* substitutional Co on Al sites at the θ-CuAl<sub>2</sub> (112)[1-10] symmetric tilt boundary, 1.21 solute atoms per nm²: r²SCAN (remark: not checked against measurements; may include another fault beside the boundary; a lower structure may exist; a lower, rearranged form isn't counted) E<sub>seg</sub> (best site, relative to the matching site in bulk CuAl<sub>2</sub>, negative if bound) -1.07 eV